Calculated properties

We ran r2SCAN+rVV10 on C11H18N2O2 (P-1) and found that its DOS effective mass m_d* of the conduction band is 13 m_0, its effective density of states in the conduction band at 300 K is 1.2e+21 cm⁻³, its ΔE to next CB is 0.03 eV, its hole mass is 7.0 m_0, its density of states effective mass of holes is 9.1 m_0 and its effective DOS N_v (T = 300 K) is 6.9e+20 cm⁻³.
When C22H8F8I4 (P-1) is calculated with r2SCAN+rVV10, the DOS effective mass m_d* of the conduction band is 2.1 m_0, the effective density of states in the conduction band at 300 K is 7.4e+19 cm⁻³, the ΔE to next CB is 0.09 eV, the hole mass is 5.1 m_0, the density of states effective mass of holes is 5.2 m_0 and the effective DOS N_v (T = 300 K) is 2.9e+20 cm⁻³.